Calculated properties

ScPdAuZn (space group No. 216), (110) slab, d_slab = 11.3 Å / DFT-PBEsol / surface energy γ: 1.31 J/m²
Cd2HgO3 (space group No. 9) / r2SCAN+D3(BJ) / ρ: 9.449 g/cm3 / average nearest-neighbor distance: 2.161 angstrom / cell length a: 5.999 angstrom / b: 10.03 angstrom / length of lattice vector c: 6.009 angstrom / interaxial angle β in the conventional cell: 113.1 deg
ordered Hf0.5Ti0.5Si2 (space group No. 51) / OFR2 / density of states N(E) averaged over approximately EF ± 0.4 eV: 0.273 states/eV per atom
stannite Cu2CdSnSe4 (space group I-42m), Ge substituting for Se, 1 in 16 / DFT-r2SCAN / substitutional energy: 2.23 eV
PtPdTe2Se2 (space group No. 14), (010) slab, d_slab = 13.0 Å / DFT-HSE06 / work function φ: 5.04 eV
Hf2IrPd, (001) slab, ca. 9 Å thick, in the ordered crystal's own setting / HISS / density of states N(E) averaged over approximately EF ± 0.2 eV: 0.523 states/eV per atom
FeNiGe (space group No. 189) / DFT-PBEsol / E_f: -0.18 eV/atom
PdN2O6 (space group No. 14) / rVV10 / V/N: 12.3 A^3/atom
D03 Fe3Ga (space group No. 225), Pt replacing Fe (PtFe) (next to 4 Fe and 4 Ga), substituted fraction x = 1/24 / r2SCAN-L (remark: doubtful: the average over energy may be far from the value at the Fermi level itself, and can even change the other way) / density of states N(E) averaged over approximately EF ± 0.4 eV: 0.813 states/eV per atom
WPt3Ni (space group No. 15), (110) slab, d_slab = 8.4 Å / HISS / calculated energy gap: 0.00 eV
Pt8Ni (space group No. 139), (100) slab, d_slab = 8.2 Å / DFT-PBEsol / density of states N(E) averaged over approximately EF ± 0.2 eV: 1.899 states/eV per atom / near-EF spin polarization: -19.61 % / maximum site-projected spin moment: 0.756 μB
Ta2WMo2S10 (space group Cm) / DFT-r2SCAN (remark: doubtful: it includes the strain energy of another functional's geometry) / E_f: -1.06 eV/atom
Mg2Cd3S3Te2 (space group No. 160), (11-20) slab, d_slab = 6.4 Å / sX-LDA / ionization potential: 6.07 eV
YScAuAg (space group No. 216), (110) slab, d_slab = 4.9 Å / DFT-HSE06 (remark: doubtful) / density of states N(E) averaged over approximately EF ± 0.2 eV: 0.744 states/eV per atom
SrGe2As2 (space group R-3m), sheet, 1 layer / DFT-HSE06 / calculated minimum direct energy gap: 1.252 eV
ordered SrSe0.8Te0.2 (space group No. 87), (100) slab, d_slab = 5.0 Å / GAM / ionization potential: 4.39 eV
CdZn2STe2 (space group No. 44) / PET-OMAD-S (machine-learned potential) / lowest zone-centre optic mode frequency (negative when imaginary): 42.43 cm⁻¹
Cd3Se2S (space group No. 22) / DFT-PBEsol (remark: doubtful: it relaxed to a cell whose proportions differ from the given one's by over 8%) / V/N: 27.1 A^3/atom
ZrNi4Ga (space group F-43m), neutral Ni vacancy, 24-atom cell / SCAN / density of states N(E) averaged over approximately EF ± 0.4 eV: 0.781 states/eV per atom
LaCoAl6 (space group P4/mmm), Ge substituting for Al (5-fold site), 1 in 24 / AM05 (remark: doubtful: it includes the strain energy of another functional's geometry) / substitutional energy: -0.78 eV
BaPdCuGa2 (space group No. 129), (110) slab, d_slab = 10.9 Å / DFT-HSE06 / calculated energy gap: 0.00 eV
Hf3Ti2In3 (space group No. 193), neutral interstitial Ne (Ne_i), 32-atom supercell, elemental reference states / DFT-PBEsol / defect formation energy: 3.99 eV
InAlS3 (space group No. 12), isolated sheet, N = 2 layers / HISS+SOC / calculated energy gap: 3.08 eV
PtNi2Si3 (space group No. 160), neutral missing Pt atom (VPt), 24-atom supercell, elemental reference states / N12 (remark: doubtful: it includes the strain energy of another functional's geometry) / defect formation energy: 2.22 eV
ZrV2B2 (space group No. 139), Nb replacing vanadium (Nb_V), substituted fraction x = 1/10 / r2SCAN+SOC / density of states N(E) averaged over approximately EF ± 0.4 eV: 0.486 states/eV per atom
Mg3TiCo3Rh (space group No. 24) / DFT-PBEsol / E_f: -0.14 eV/atom
ordered Hf2Ge0.5Si0.5 (space group No. 97), neutral missing Ge atom (VGe), 24-atom supercell, elemental reference states / PET-OMAD-S (machine-learned potential) / defect formation energy: 3.31 eV
MgHg2S3 (space group No. 36), (100) slab, d_slab = 12.3 Å / DFT-r2SCAN / electron affinity (EA): 4.41 eV
Pd3Ni3Ag2Sn4 (space group No. 10), neutral missing Ni atom (VNi) (11-fold site), 24-atom supercell, elemental reference states / DFT-r2SCAN / defect formation energy: -0.05 eV
Zr5AlSn2 (space group No. 15), neutral Sn antisite on the Zr site (SnZr) (15-fold site), 32-atom supercell, elemental reference states / SG4 (remark: doubtful: it includes the strain energy of another functional's geometry) / defect formation energy: 0.66 eV
Ti6MnIn2 (space group P-62m), Hg substituting for In, 1 in 6 / DFT-r2SCAN / density of states N(E) averaged over approximately EF ± 0.4 eV: 1.066 states/eV per atom
Sc3HfCu2 (space group No. 123), neutral missing Sc atom (VSc) (8-fold site), 24 atoms/cell / N12 / density of states N(E) averaged over approximately EF ± 0.4 eV: 1.064 states/eV per atom